{"formula": "La2FeCoSi2", "sg": "P-4m2", "xc": "DFT (PBEsol)", "length of lattice vector a [angstrom]": 3.988, "c lattice constant [angstrom]": 7.195}
{"formula": "Be3Ti", "sg": "C2/m", "case": "V_Ti (q = 0) defect (16-fold site), supercell of 36 atoms, under beryllium-rich conditions", "xc": "r²SCAN+rVV10", "remark": "doubtful: it includes the strain energy of another functional's geometry", "E_form [eV]": 2.28}
{"formula": "HfTaC2", "sg": "R-3m", "case": "(11-20) surface, 4.8 Å film", "xc": "DFT (PBEsol)", "average DOS within approximately ±0.2 eV of the Fermi level [states/eV per atom]": 0.493}
{"formula": "MgBeZn2S4", "sg": "R3m", "case": "V_Zn (q = 0) defect (site 1 of 2), relative to the pure elements, supercell of 32 atoms", "xc": "optB88-vdW", "remark": "doubtful: it includes the strain energy of another functional's geometry", "E_form [eV]": 3.87}
{"formula": "HfAgGe", "sg": "I4/mmm", "case": "neutral Ag-on-Ge antisite, 30-atom cell", "xc": "DFT (PBEsol)", "average DOS within approximately ±0.4 eV of the Fermi level [states/eV per atom]": 0.363}
{"formula": "NbReGe4", "sg": "C2/m", "xc": "DFT (PBEsol)", "atomic volume [A^3/atom]": 15.1}
{"formula": "CaPbHfTiO6", "sg": "Pm", "xc": "DFT (PBEsol)", "ρ_calc [g/cc]": 7.200, "mean nearest-neighbour distance [angstrom]": 2.018, "length of lattice vector a [angstrom]": 4.196, "length of lattice vector b [angstrom]": 3.964, "c lattice constant [angstrom]": 7.900, "β (conventional cell) [degrees]": 90.00}
{"formula": "disodium sulfide", "sg": "Fm-3m", "case": "(110)-oriented surface, 6.8 Å thick", "xc": "DFT-LDA", "mean nearest-neighbour distance [angstrom]": 2.706, "film thickness measured between the outermost atomic centers [angstrom]": 4.417, "shortest interatomic distance d_min [angstrom]": 2.691}
{"formula": "ordered Ge0.25Si0.75O2", "sg": "C2", "case": "N_O defect (site 2 of 4), dopant: N, 6.25%", "xc": "DFT (PBE)", "calculated largest gap near EF [eV]": 3.181, "calculated gap between the highest occupied and lowest unoccupied levels [eV]": 1.070}
{"formula": "ordered GaTe0.5S0.5", "case": "nanosheet", "xc": "DFT-LDA", "remark": "doubtful", "IP [eV]": 4.82}
{"formula": "Pb3ZrTi2O9", "sg": "Cmm2", "case": "V_O (q = 0) defect (next to 1 Ti), relative to the pure elements, supercell of 30 atoms", "xc": "DFT (PBE)", "E_form [eV]": 5.02}
{"formula": "zirconium oxide", "case": "film, in (100) orientation,, roughly 8 angstroms thick", "xc": "DFT (PBEsol)", "calculated Eg^dir [eV]": 3.597}
{"formula": "Rb3K3Au2O2", "sg": "P-4m2", "case": "neutral K-on-Rb antisite (site 1 of 2), 30-atom cell, from the pure elements", "xc": "PET-OMat-S+D3(BJ) (machine-learned potential)", "E_form [eV]": -0.11}
{"formula": "ordered In0.2Ga0.4Al0.4As", "sg": "Cm", "xc": "DFT (PBE)", "atomic volume [A^3/atom]": 24.7}
{"formula": "Zn3SSeTe", "sg": "P3m1", "case": "(11-20)-oriented surface, 8.2 Å thick", "xc": "DFT (PBE)", "mean nearest-neighbour distance [angstrom]": 2.404, "film thickness measured between the outermost atomic centers [angstrom]": 7.120, "shortest interatomic distance d_min [angstrom]": 2.288}
{"formula": "tetragonal WSi2", "sg": "I4/mmm", "case": "Mo substituting for W, under -2.4% of biaxial strain in the (001) plane, 1 in 9", "xc": "RPBE", "average DOS within approximately ±0.4 eV of the Fermi level [states/eV per atom]": 0.141}